Computed values

Pd2Al3Sn [Pn-3m] was studied in RPA@r2SCAN, where its enthalpy of formation equals -0.59 eV/atom.